{"formula": "Th3Tl5", "sg": "Cmcm", "xc": "r²SCAN", "density of states within about 0.4 eV of the Fermi level [states/eV per atom]": 0.558}
{"formula": "S3SeVW", "sg": "P3m1", "xc": "PBE+D3(BJ)", "density of states within about 0.4 eV of the Fermi level [states/eV per atom]": 0.338, "spin polarisation near the Fermi level [%]": -24.35, "largest spin moment on one atom [μB]": 0.604}
{"formula": "Ge3IrLa", "sg": "I4mm", "xc": "r²SCAN", "density of states within about 0.4 eV of the Fermi level [states/eV per atom]": 0.289}
{"formula": "Zr2TaC", "sg": "P63/mmc", "xc": "PBE", "density of states within about 0.4 eV of the Fermi level [states/eV per atom]": 0.833}
{"formula": "HfN6Zr5", "sg": "Pmmm", "case": "point defect C(N) (site 4 of 4), site fraction 1/12", "xc": "PBEsol", "density of states within about 0.4 eV of the Fermi level [states/eV per atom]": 0.295}
{"formula": "ZrTiN2", "sg": "R-3m", "case": "O substituting for N (next to 3 Ti and 3 Zr), 1 in 16", "xc": "r²SCAN", "density of states within about 0.4 eV of the Fermi level [states/eV per atom]": 0.364}
{"formula": "MoRu", "sg": "P-6m2", "case": "neutral point defect Ru(Mo), 36-atom supercell at +1.6% (0001) epitaxial strain", "xc": "PBEsol", "density of states within about 0.4 eV of the Fermi level [states/eV per atom]": 0.984}
{"formula": "InLiO", "sg": "P4/mmm", "xc": "WC", "density of states within about 0.4 eV of the Fermi level [states/eV per atom]": 0.164}
{"formula": "C14 Laves phase Fe2Ta", "xc": "RPBE", "remark": "doubtful", "density of states within about 0.4 eV of the Fermi level [states/eV per atom]": 1.208, "spin polarisation near the Fermi level [%]": 1.45, "largest spin moment on one atom [μB]": 0.962}
{"formula": "AgCsF3", "sg": "I4/mcm", "xc": "BLYP", "density of states within about 0.4 eV of the Fermi level [states/eV per atom]": 0.254}
{"formula": "C4Si3Ta", "sg": "P3m1", "case": "point defect N(C) (site 2 of 8), doped with 12.5% nitrogen", "xc": "rSCAN", "density of states within about 0.4 eV of the Fermi level [states/eV per atom]": 0.192}
{"formula": "InGa2AsP2", "sg": "P4mm", "xc": "PBEsol", "density of states within about 0.4 eV of the Fermi level [states/eV per atom]": 0.372}